First-principles data

Crystal, Space group, System, Functional, Remark, Result
Ag2S4SnZn, I222, -, MGGAC, -, effective mass of electrons 0.41 mₑ
NV3, P-6m2, -, GGA-PBEsol, -, V/N 11 Å³ per atom
Cu11Ir, P-62m, +1.5% biaxial strain in the (11-20) plane, PET-OMat-S (machine-learned potential), -, strain energy per atom 3.729 meV/atom; mean biaxial stress (tension positive) 3.204 GPa
UAu2, Cmmm, +1% biaxial strain in the (001) plane, PBEsol+SOC, -, net magnetic moment μ 0.0 Bohr magnetons per atom
AlIn2N3, Cmc21, -, PET-OMAD-S (machine-learned potential), -, E_form -0.5 eV atom⁻¹
Ag2AuCu5, Cmmm, -, WC, -, DOS within ~0.4 eV of EF 0.273 states/eV per atom
CdCl6Si, R-3, -, HSE, doubtful: it includes the strain energy of another functional's geometry, E_form -1.0 eV atom⁻¹
lead sesquioxide (Pb2O3), R-3, -, r2SCAN+rVV10, -, theoretical band gap Eg 1.5 eV
Cd3HgS3Se, P4/mmm, -, r²SCAN, -, E_form -0.5 eV atom⁻¹
Br2Cs3ORb, Immm, -, GGA-PBEsol, -, theoretical band gap Eg 0.6 eV
Mo2S2SeTe, P3m1, -, MACE-MPA-0+D3(BJ) (machine-learned potential), -, softest optical mode frequency at q = 0 (negative if unstable) 20.02 cm^-1
AgBiCa2Se4, P2/m, -, LDA, doubtful, effective mass of electrons 0.23 mₑ